Calculated properties

Q: What does LDA give for the barium calcium hafnium oxide BaCa5HfO8 in Immm, orthorhombic?
A: The mixing energy relative to Ba6HfO8 and Ca6HfO8 in the Fm-3m structure is 64.11 meV atom⁻¹.